r2SCAN+rVV10 run on bare ruthenium(0001), reaction Ru(EtCp)2 → C14H17Ru* + H* (by C-H scission; Ru(EtCp)2 = bis(ethylcyclopentadienyl)ruthenium) at a full inhibitor layer of (dimethylamino)dimethyl(octyl)silane (bound by SiMe2(nOct)(NMe2) → SiC12H28N* + ½ H2; 1.9 per nm²), less one molecule per cell,, 1.57 nm² surface unit cell (remark: the reference layer relaxed to a lower form) finished: Bader atomic charge of the Ru atom taking part in the reaction, at the transition state = 0.07 e, Bader atomic charge of the C atom taking part in the reaction, at the transition state = -0.25 e, Bader atomic charge of the H atom taking part in the reaction, at the transition state = -0.03 e